First-principles data

Compound  Space group  System  Method  Remark  Result
Ti(N(CH3)2)Cl2 adsorbed on Si-terminated C54-TiSi2(111) precovered with 17.6 Si per nm²  -  1.36 nm² cell  optB88-vdW//rev-vdW-DF2  the same calculation in rev-vdW-DF2 missed its lab check on clean surfaces; the surface itself rearranges; the layer rearranges into a lower form than its reference; the layer has a lower arrangement that the search missed; the search may have missed a lower arrangement of the layer  formation energy referenced to solid Ti and gas-phase CH4, NH3, HCl and H2 -3.29 eV; adsorption energy penalty vs. the clean surface (positive = weaker binding) -0.33 eV
chlorinated m-HfO2(-111) with 9.2 Cl/nm²  -  reaction Hf* + Cl* + CH3OH(g) → Hf(OCH3)* + HCl(g) at a top Hf atom (originally bonded to 4 O and 3 Cl), in-plane supercell area: 1.31 nm2  rev-vdW-DF2//r2SCAN+rVV10  not checked against measurements; includes the strain of a crowded layer; may include a rearrangement of the surface  reaction energy ΔE for taking up the ligand -0.54 eV
clean (-111)-oriented monoclinic ZrO2 surface  -  Cl atom (in Cl3Si; bonded to Si, and to Zr of the surface; one of 2 alike) of reacted SiCl4 (split into Cl3Si (on O and Zr) and Cl (on Zr)), adsorption density 0.75 nm⁻²  PBEsol ΔSCF on r2SCAN+rVV10 geometries  its lab check passed, but had no case like this; other products may be lower  Cl 2p3/2 core-electron binding energy (CEBE) from the adsorbate-free substrate's vacuum level on a scale anchored to one measured line 205.54 eV
wurtzite AlN  P6_3mc, #186  vacancy-vacancy pair (Vac_Al–Vac_N), charge +1, spin 1/2, about C1 symmetry, nucleus: N with 4 Al at 1.88 to 1.90 Å, 2.91 Å from the atom with the most spin, the higher in isotropic coupling's size of 2 such  r2SCAN on HSE06 geometries  in a test radical the isotropic part was over 25% off the all-electron value  isotropic part of the nitrogen-14 hyperfine tensor 4.25 MHz; ¹⁴N dipolar HFCC A_dip (A∥ = A_iso + 2A_dip) 2.00 MHz